Compound, Space group, Theory, Remark, Magnetic moment [μB per atom]
Br16Cl8Mo7V, Cm, r²SCAN+U+rVV10, the magnetic order is undecided, 0.16
Cu6Pd12Sb, R-3, r2SCAN, -, 0.00
As2OPt2, Cm, r2SCAN, -, 0.00
ordered Ga0.75Al0.25Se, P63mc, r²SCAN+D4, -, 0.00